hexagonal GaN, complex formed by H in an interstitial position and Fe on the Ga site, charge 0, spin 2, about Cs symmetry, nucleus: Ga with 4 N at 1.92 to 1.96 Å, 3.4 Å from the atom with the most spin by HSE06 (remark: the isotropic part lacks core polarization) => principal value of A(⁶⁹Ga) closest to zero 10.5 MHz, ⁶⁹Ga principal hyperfine coupling constant (second largest in magnitude) 10.8 MHz, ⁶⁹Ga A-tensor eigenvalue of largest magnitude 14.0 MHz